Computed values

compound; space group; case; method; remark; result
CrBO₄; I-4; -; vdW-DF-cx; -; "calculated largest gap near E_F 1.813 eV; calculated energy separation between the highest filled and lowest empty states 0.060 eV"
Ba2Ir2AlIn7; P2/m; -; HSE06; -; calculated electronic band gap 0.00 eV
BaAuSn₃; I4mm; Pd dopant on an Au site, 1 out of 5; r2SCAN+SOC; doubtful: it includes the strain energy of another functional's geometry; ΔE_sub -0.67 eV
Sc₃Pd₂Cu; P4/mmm; -; PET-MAD-S 1.6 (machine-learned potential); -; cell volume per atom 17.6 Å^3/atom
PtTe; -; (101) film, about 14 Å thick; GGA-PBEsol; -; workfunction 4.78 eV
Hf₂Ti₂GeSi₇; C2; neutral vacancy on the Si sublattice (next to 3 Hf, 5 Si and 2 Ti), 24 atoms/cell; HSE06; -; density of states within about 0.4 eV of the Fermi energy 0.346 states/eV per atom
HfTa5Mo4; P4/mmm; (101) surface, 12.6 Å film; HISS; -; density of states within about 0.2 eV of the Fermi energy 0.700 states/eV per atom
Ba₂SbSnP; P2₁/m; -; PET-OMat-S (machine-learned potential); "doubtful: it relaxed to a cell whose proportions differ from the given one's by over 8%; without LO-TO splitting"; highest Γ-point phonon frequency 298 cm-1